Compound, System, Functional, Remark, Result
the aqueous cleavage of the Si-Ge bond of Si(SiH3)2(OH)-GeH3 (a cluster model of SiGe) by HF2⁻, "3 further explicit waters, etchant at 1 mol/L, associative path", LC-ωPBE-D3(BJ)/SMD//B3LYP-D4, "this method missed its lab check; no saddle was found, so a constrained structure stands in for it; in ωB97M-V/SMD it lies below a neighboring minimum, so is no barrier from that side", free energy of the second transition state (Si–Ge bond breaking) relative to the isolated reactants at 25 °C 54.1 kJ/mol
amorphous In-Ga-Zn-O (In:Ga:Zn = 3:1:2), "O atom (neighbours Zn at 2.02 Å (which has 4 O), Zn at 2.02 Å (4 O), In at 2.08 Å (5 O), In at 2.10 Å (5 O); 2.67 Å from the defect) at an O vacancy (charge +2; the missing O was bonded to 4 In; nearest metals In at 2.0 Å, In at 2.3 Å, In at 2.4 Å, In at 2.4 Å and Ga at 3.3 Å), 1 eV broadening, energies calibrated against the measured ZnO peak", r²SCAN with half a core hole, not checked against measurements; a learned potential made the glass; includes a lasting rearrangement of the glass, "maximum cross-section σ_max of the 1st of 5 O K-edge absorption peaks 0.80 Mb; maximum cross-section σ_max of O K-edge absorption peak 2 of 5 0.94 Mb; O K-edge XAS peak height (absolute cross section, 3rd of 5 peaks) 1.01 Mb; σ_abs at the 4th of 5 O K-edge maxima 0.68 Mb; σ_abs at the 5th of 5 O K-edge maxima 0.62 Mb"
Al(N(CH3)2)2(EtCp) adsorbed on Al-terminated NiAl(100), -, detailed balance with unit sticking on RPBE//rev-vdW-DF2, "the same calculation in rev-vdW-DF2 missed its lab check on binding energies; an adsorbate's ring lies on the surface, and has nearly left its metal; some starts fell apart, so it may be short-lived", log10 k_des(200 °C) in s⁻¹ 4.7; log10 k_des(300 °C) in s⁻¹ 8.0; log10 k_des(400 °C) in s⁻¹ 10.2
a single Mn adatom on β-Si3N4(10-10) with 4.5 NH2 and 4.5 NH per nm², unreacted with the surface, HSE06+D3(BJ)//r²SCAN+rVV10, the same calculation in r2SCAN+rVV10 missed its lab check, "adatom binding energy Eb, free-atom reference (positive = bound) 0.62 eV"